Computed values

We ran DFT-PBEsol on Al₂Sc₄YN₇ in #8 and found that its density is 4.557 g/cm³, its mean nearest-neighbour (NN) spacing is 2.125 Å, its lattice parameter along the a axis is 13.81 Å, its unit cell dimension b is 3.130 Å, its lattice parameter c is 7.675 Å and its angle between the a and c axes of the conventional cell is 112.4 deg.